DFT results

At the DFT-LDA level, perovskite SrTiO3 with 6 Ti replaced by Sn in a supercell of 8 formula units (single quasirandom supercell with P21 symmetry at zero stress, pseudocubic axes a, b, c from shortest to longest) (remark: the same calculation in r2SCAN+rVV10 missed its lab check; omits the quantum motion that keeps real SrTiO3 non-polar) shows a soft-mode dielectric strength normalised to the sum over all polar phonons (E ∥ c) of 0.20.